Computed values

| compound | symmetry | system | functional | result |
|---|---|---|---|---|
| orthorhombic Nb₅Ir₇ | Pmm2 | uniaxial strain ∥ [010]: +2.4% | r2SCAN | first-shell Ir bond distance (max.) 2.991 Å; strain averaged over the two transverse directions -0.643 % |
| orthorhombic Ir₃B₂ | Imma | uniaxial strain ∥ [001]: -0.5% | r2SCAN | first-shell Ir bond distance (max.) 2.319 Å; strain averaged over the two transverse directions 0.139 % |
| triclinic C₄H₂₀Cl₆Ir₂O₆ | P1̄ | - | HSE06+D3 | first-shell Ir bond distance (max.) 2.621 Å |
| orthorhombic SrMnIrAs₂ | F222 | uniaxial strain ∥ [001]: +0.8% | PBEsol | first-shell Ir bond distance (max.) 2.439 Å; strain averaged over the two transverse directions -0.254 % |
| Ru2Ir3Co | Amm2 | - | PBEsol | first-shell Ir bond distance (max.) 2.754 Å |
| BaIrIn2 | Cmcm | at 2 GPa | r2SCAN | first-shell Ir bond distance (max.) 3.420 Å; relative change in volume ΔV/V0 -4.009 % |
| orthorhombic Ta₄IrCu₃ | Pmmm | uniaxial strain ∥ [010]: +0.75% | r2SCAN | first-shell Ir bond distance (max.) 2.799 Å; strain averaged over the two transverse directions -0.318 % |
| orthorhombic Sc₆CrIr₅ | Immm | P = 3 GPa | r2SCAN | first-shell Ir bond distance (max.) 2.802 Å; relative change in volume ΔV/V0 -1.796 % |
| monoclinic WIr₃Co₂ | C2/m | uniaxial strain ∥ [001]: -1.5% | PBEsol | first-shell Ir bond distance (max.) 2.740 Å; strain averaged over the two transverse directions 0.540 % |